First-principles data

An O atom (bonded to 1 In and 2 Ga; 3.52 Å from the defect) at interstitial H (charge +1; as a hydroxyl; nearest metals Ga at 2.5 Å, Ga at 2.6 Å, Ga at 2.6 Å, In at 2.8 Å and In at 2.9 Å) in amorphous indium gallium oxide with an atomic In:Ga ratio of 2:1 was studied in LAK on r2SCAN geometries (remark: such values missed their lab check; a learned potential made the glass; the sign means little, as η is near 1), where its ¹⁷O quadrupolar coupling constant C_Q equals 4.25 MHz. Within HSE06-D3//r2SCAN+rVV10, CH4 adsorbed on bare Si0.5Ge0.5(100), with buckled dimers (p(2×2)) (coverage 0.82 per nm², intact) (remark: the same calculation in r2SCAN+rVV10 missed its lab check; one random arrangement of the alloy) is found to have an adsorption energy, defined as E(adsorbate/surface) − E(surface) − E(free adsorbate) of -0.23 eV. the product complex of the gas-phase reaction Al(CH3CH(CH3)O)(CH3)2 + Si(OH)(OSiH3)3 → Al(CH3)2(OH) + Si(OSiH3)3(OCH(CH3)2) (singlet; second reactant: a molecular model of a lone silanol; surface modeled: silica) was studied in PW6B95-D3(BJ)//ωB97X-D3(BJ) (remark: not checked against measurements), where its H(298 K) − ΣH(free reactants, 298 K) equals -114.0 kJ/mol. the formation of F⁺ and BI2 by cleavage of the rearranged molecular ion BFI2⁺ in the gas phase was studied in ωB97M-V//ωB97X-D3(BJ) (remark: not checked against measurements), where its energy of dissociation at 0 K equals 14.85 eV. Within HSE06 (partly with r2SCAN force constants) + T-matrix and Boltzmann transport, As replacing Si (As_Si) in β-Si3N4 (1×10²⁰ cm⁻³ defects in the -1 charge state, As displaced on relaxation into an interstitial–vacancy-like pair, without phonon–carrier scattering) (remark: the same calculation in r2SCAN missed its lab check on dopants that give free carriers; this method makes the pure crystal's conductivity far too high) is found to have an avg. phonon-defect scattering rate (ΔM only, f = 2 THz) of 0.41 ns⁻¹, an avg. phonon-defect scattering rate (ΔM only, f = 3 THz) of 3.3 ns⁻¹, an avg. phonon-defect scattering rate (ΔM only, f = 4 THz) of 10 ns⁻¹, an avg. phonon-defect scattering rate (ΔM only, f = 6 THz) of 94 ns⁻¹, an avg. phonon-defect scattering rate (ΔM only, f = 8 THz) of 78 ns⁻¹ and an avg. phonon-defect scattering rate (ΔM only, f = 12 THz) of 52 ns⁻¹. Within DFT (r2SCAN), a C interstitial (C_i) in cubic Ni3Si (Pm-3m) (remark: not checked against measurements) is found to have a relative formation energy of C (most stable site = 0) under extreme Ni-rich conditions, at which a native defect forms at no energy cost of 0.00 eV, a relative formation energy of C (most stable site = 0) under extreme Si-rich conditions, at which a native defect forms at no energy cost of 0.00 eV and a relative formation energy of C (most stable site = 0) at chemical potentials midway between the two limits of 0.00 eV. the reaction Ir(C2H4)2Cp(g) + 4 AlH(CH3)2(g) → IrAl(s) + AlCp(g) + 2 Al(CH3)3(g) + 2 C2H4(g) + H2(g) + 2 CH4(g) was studied in r2SCAN+rVV10//rev-vdW-DF2 (remark: this method missed its lab check, putting depositions too far uphill), where its ΔE_rxn (electronic) equals -4.47 eV, its Gibbs reaction energy at 200 °C, all gases at 1 bar each equals -5.81 eV, its Gibbs reaction energy at 300 °C, all gases at 1 bar each equals -6.11 eV and its Gibbs reaction energy at 400 °C, all gases at 1 bar each equals -6.40 eV. an unsupported (010) nanosheet comprising 4 cationic layers of orthorhombic Pca21-ZrO2 (c-axis polarization, 2 H2O added to each side of the slab, in-plane cell area 27 Å²) was studied in r2SCAN+rVV10 (remark: not checked against measurements; it may have no barrier to the lower form; sensitive to the arrangement of H; only metastable; the k-mesh can miss a band edge), where its bulk-referenced electron affinity (average of the two surfaces) equals 2.82 eV. Within scalar-relativistic CCSD(T), a neutral Ar atom interacting with a neutral Mn atom in vacuum (lowest-lying state found, measured from the free-atom dissociation limit) (remark: not checked against measurements) is found to have an interatomic potential energy U(r) at r = 0.25 Å of 5422.6 eV, an interatomic potential energy U(r) at r = 0.3 Å of 3552.9 eV, an interatomic potential energy U(r) at r = 0.35 Å of 2408.0 eV, an interatomic potential energy U(r) at r = 0.4 Å of 1676.0 eV, an interatomic potential energy U(r) at r = 0.45 Å of 1204.4 eV and an interatomic potential energy U(r) at r = 0.5 Å of 893.9 eV. the gas-phase dissociative electron attachment e⁻ + B(O)H → BO⁻ + H was studied in r2SCAN-D4//ωB97X-D3(BJ) (remark: not checked against measurements), where its thermodynamic threshold energy at 0 K equals 2.25 eV. The etch step *Hf + *OH + HF(g) → *Hf-F + H2O(g) (HF turning OH into H2O; once the site has reacted with 1 HF) on clean amorphous HfO2 surface (periodic surface cell, 1.19 nm² in area) was studied in r2SCAN+rVV10 (remark: one patch of a glass that a learned potential made), where its ZPVE correction to the activation barrier from the adsorbed state equals -0.04 eV, its ZPE correction to E_TS (referenced to separated reactants) equals 0.02 eV, its ΔZPE of adsorption before reaction equals 0.06 eV and its reaction ZPE change, ΔZPE_rxn (separated products minus separated reactants) equals 0.00 eV. Within scalar-relativistic LDA, a neutral Se atom interacting with a neutral Bi atom in vacuum (lowest-lying state found, measured from the free-atom dissociation limit) (remark: not checked against measurements; lacks spin-orbit coupling, which matters here) is found to have an interatomic potential energy U(r) at r = 1.8 Å of 3.955 eV, an interatomic potential energy U(r) at r = 2 Å of -1.555 eV and an interatomic potential energy U(r) at r = 2.2 Å of -3.721 eV.